First-principles data

Compound & Symmetry & System & Theory & Result \\
\hline
ordered MgSe$_{0.5}$S$_{0.5}$ & P4/mmm, tetragonal & 3 + 3 superlattice & PET-OMat-S (machine-learned potential) & volume 19.4 Å³/atom \\
hafnium tin antimonide Hf$_2$SnSb$_3$ & P-4m2, tetragonal & - & r2SCAN & resistivity times mean free path, ρλ (along c) 51.50 10⁻¹⁶ Ω m² \\
Ge$_3$P$_4$ & P31c, trigonal & - & r2SCAN & density 3.664 g/cm³; mean distance to the nearest neighbour 2.324 Å; lattice constant a 9.953 Å; lattice constant c 7.223 Å; mean distance from Ge to its 4 nearest neighbours 2.344 Å \\
cesium sodium lithium fluoride Cs$_2$Na$_3$LiF$_6$ & C2, monoclinic & - & HSE06 & calculated band gap 8.12 eV \\